Simulation summary

Formula & System & Theory & Remark & Mass-weighted structural difference ΔQ = (Σ mi ΔR_i²)^½ between charge states 0 and -1 [amu^½ Å] & Largest atom displacement on changing charge state, 0/-1 [Å] \\
\hline
m-HfO2 & iridium interstitial (Ir(i)), total magnetic moment 1 μB for q = 0 and 0 μB for q = -1, metastable configuration at q = -1 & DD-r²SCAN & one charge is never the lowest (negative U) & 3.76 & 0.29 \\